Computed values

Q: What does rev-vdW-DF2 give for an ordered monolayer of the sulfonic acid C8H18O3S (R-SO3H → RSO3* + H*, R = octyl, H* on a surface anion) on α-Al2O3 (surface orientation (1-102), no adsorbates) (4.11 molecules per nm², 1 per cell) (remark: this kind of calculation missed its lab check; such changes were mostly too negative)?
A: The coating-induced vacuum level shift without band bending is -1.05 eV.

Task: estimate the rev-vdW-DF2 result for an ordered monolayer of the carboxylic acid C13H26O2 (R-COOH → RCOO* + ½ H2, R = dodecyl) on pristine RuAl(110) (3.19 molecules per nm², 2 per cell) (remark: this kind of calculation missed its lab check; r2SCAN+rVV10's magnetism here may be an artefact; such changes were mostly too negative).
Answer: work function change upon coating -1.08 eV

Task: estimate the rev-vdW-DF2 result for an ordered monolayer of the phosphonic acid C6H2F5O3P (R-PO(OH)2 → RPO3H* + ½ H2, R = pentafluorophenyl) on pristine Al(111) (2.9 molecules per nm², 1 per cell) (remark: this kind of calculation missed its lab check; such changes were mostly too negative; a thicker slab binds a little more weakly).
Answer: work function change upon coating -0.34 eV

Q: What does BEEF-vdW on rev-vdW-DF2 geometries give for an ordered monolayer of the phosphonic acid C2H7O3P (R-PO(OH)2 → RPO3H* + ½ H2, R = ethyl) on pristine Au(111) (3.43 molecules per nm², 1 per cell) (remark: this kind of calculation missed its lab check; such changes were mostly too negative; without the herringbone reconstruction)?
A: The work function change upon coating is -0.62 eV.

Q: What does BEEF-vdW on rev-vdW-DF2 geometries give for an ordered monolayer of the amine C8H19N (R-NH2 → RNH2*, R = octyl) on bare rutile GeO2(110) (2.8 molecules per nm², 1 per cell) (remark: this kind of calculation missed its lab check; sensitive to the slab's thickness; such changes were mostly too negative)?
A: The coating-induced vacuum level shift without band bending is -2.77 eV.

Q: What does r2SCAN+rVV10 on rev-vdW-DF2 geometries give for an ordered monolayer of the phosphonic acid C8H19O3P (R-PO(OH)2 → RPO3* + H2, R = octyl) on pristine Ag(111) (3.47 molecules per nm², 1 per cell) (remark: this kind of calculation missed its lab check; such changes were mostly too negative)?
A: The work function change upon coating is 0.32 eV.

Task: estimate the rev-vdW-DF2 result for an ordered monolayer of the phosphonic acid C6H6F9O3P (R-PO(OH)2 → RPO3H* + ½ H2, R = 1H,1H,2H,2H-perfluorohexyl) on pristine Cu(100) (2.25 molecules per nm², 1 per cell) (remark: this kind of calculation missed its lab check; such changes were mostly too negative).
Answer: work function change upon coating -0.74 eV

Task: estimate the r2SCAN+rVV10 on rev-vdW-DF2 geometries result for an ordered monolayer of the silanetriol C6H8O3Si (O-H* + R-Si(OH)3 → O-Si(OH)2R* + H2O, R = phenyl) on hydroxylated rutile SnO2(110), with 4.7 terminal OH and 4.7 bridging OH per nm² (3.11 molecules per nm², 2 per cell) (remark: this kind of calculation missed its lab check; sensitive to the slab's thickness; such changes were mostly too negative; the silanes aren't cross-linked; includes a rearrangement of the surface).
Answer: coating-induced vacuum level shift without band bending 0.38 eV

Q: What does BEEF-vdW on rev-vdW-DF2 geometries give for an ordered monolayer of the carboxylic acid C13H23F3O2 (R-COOH → RCOO* + H*, R = 12,12,12-trifluorododecyl, H* on a surface anion) on adsorbate-free rutile-type TiO2(110) (3.92 molecules per nm², 3 per cell) (remark: this kind of calculation missed its lab check; sensitive to the slab's thickness; such changes were mostly too negative; not every molecule is bonded to the surface; protons moved, so the layer isn't quite the equation's product)?
A: The coating-induced vacuum level shift without band bending is -0.54 eV.

Q: What does r2SCAN+rVV10 on rev-vdW-DF2 geometries give for an ordered monolayer of the phosphonic acid C18H39O3P (R-PO(OH)2 → RPO3H* + ½ H2, R = octadecyl) on pristine TiN(100) (4.48 molecules per nm², 2 per cell) (remark: this kind of calculation missed its lab check; such changes were mostly too negative)?
A: The work function change upon coating is 0.53 eV.

Task: estimate the BEEF-vdW on rev-vdW-DF2 geometries result for an ordered monolayer of the amine C10H6F17N (R-NH2 → RNH2*, R = 1H,1H,2H,2H-perfluorodecyl) on bare tetragonal SrTiO3(001), TiO2-ended (3.3 molecules per nm², 1 per cell) (remark: this kind of calculation missed its lab check; such changes were mostly too negative).
Answer: coating-induced vacuum level shift without band bending -0.47 eV

Task: estimate the r2SCAN+rVV10 on rev-vdW-DF2 geometries result for an ordered monolayer of the thiol C2H6S (R-SH → RS* + ½ H2, R = ethyl) on pristine Rh(111) (4.6 molecules per nm², 2 per cell) (remark: this kind of calculation missed its lab check; such changes were mostly too negative).
Answer: work function change upon coating -1.70 eV

Task: estimate the optB88-vdW on rev-vdW-DF2 geometries result for an ordered monolayer of the alkene C13H27N (Si-H* + R-CH=CH2 → Si-CH2CH2R*, R = 11-aminoundecyl) on H/Si(111) (1 ML, on-top sites) (3.13 molecules per nm², 2 per cell) (remark: this kind of calculation missed its lab check; such changes were mostly too negative).
Answer: coating-induced vacuum level shift without band bending -1.38 eV

Task: estimate the BEEF-vdW on rev-vdW-DF2 geometries result for an ordered monolayer of the thiol C12H10S (R-SH → RS* + H*, R = biphenyl-4-yl, H* on a surface anion) on pristine AlN(10-10) (3.24 molecules per nm², 1 per cell) (remark: this kind of calculation missed its lab check; such changes were mostly too negative).
Answer: coating-induced vacuum level shift without band bending -0.38 eV

Task: estimate the r2SCAN+rVV10 on rev-vdW-DF2 geometries result for an ordered monolayer of the sulfonic acid C8H18O3S (R-SO3H → RSO3* + H*, R = octyl, H* on a surface anion) on unpassivated (0001) face of hexagonal La2O3 (3.74 molecules per nm², 2 per cell) (remark: this kind of calculation missed its lab check; such changes were mostly too negative; includes a rearrangement of the surface).
Answer: coating-induced vacuum level shift without band bending -0.25 eV

Task: estimate the r2SCAN+rVV10 on rev-vdW-DF2 geometries result for an ordered monolayer of the phosphonic acid C12H11O3P (R-PO(OH)2 → RPO3H* + H*, R = biphenyl-4-yl, H* on a surface anion) on pristine GaN(10-10) (4.06 molecules per nm², 2 per cell) (remark: this kind of calculation missed its lab check; such changes were mostly too negative; protons moved, so the layer isn't quite the equation's product).
Answer: coating-induced vacuum level shift without band bending 0.21 eV